Computed values

Formula	Theory	Remark	log10 of the doping limit in cm⁻³
SnS:Na (N_Na = 10^18.8 cm⁻³, T_growth = 375 °C, anion share = 1)	VASP (PBEsol with hybrid band edges)	in holes, at the solubility limit	19.94